DFT results

t-tellurium, (0001) facet, 18.0 Å thin film by GGA-PBEsol (remark: doubtful) → mean distance to the nearest neighbour 3.058 Å, shortest distance between two atoms 3.045 Å
intermetallic FeIrCo₁₂ (R-3, rhombohedral) by GGA-PBEsol → volume 11 Å³ per atom
intermetallic TiMo (Cmmm, orthorhombic), (010) facet, 11.6 Å thin film by GGA-PBEsol → work function 4.7 eV
intermetallic AlCu (P4/mmm, tetragonal), (110) facet, 3.9 Å thin film by GGA-PBEsol → density of states within about 0.2 eV of the Fermi level 0.387 states/eV per atom
MoSeTe (P6₃mc, hexagonal), ultrathin sheet, 3-layer by MS2 (remark: doubtful) → electron affinity 5.6 eV
InGa3Se2S2 (P3m1) by HSE06@PBE → computed widest gap near the Fermi level 1.711 eV, computed gap between filled and empty levels 1.711 eV
MoSSe (Cm, monoclinic) by PBE+D3(BJ) → formation energy -0.8 eV per atom
cerium zirconium oxide (Ce₃ZrO₈) (Pm-3m, cubic) by GGA-PBE → volume 13 Å³ per atom
PdPt₃GeSi₃ (Pm, monoclinic) by GGA-PBEsol → bulk modulus 181 GPa
beta1-NiZn (P4/mmm), (110) surface, 5.7 Å film by GGA-PBE (remark: doubtful: it includes the strain energy of another functional's geometry) → surface energy 1.5 J/m²
GeZnSnO₄ (Imma, orthorhombic) by GGA-PBEsol → hole mass (harmonic mean over directions) 1.377 m_e
face-centered cubic nickel, (111) facet, 10.0 Å thin film by AM05 → magnetic moment 0.6 μB per atom